Simulation summary

Zn2SSe (space group R3m), (11-20) surface, 7.9 Å film by GGA-PBE → electron affinity 3.79 eV
Sb3GaSe2Te4 (space group Cm, #8), atomically thin sheet, 1 monolayer by PBE+D3(BJ) (remark: doubtful) → electron affinity 4.55 eV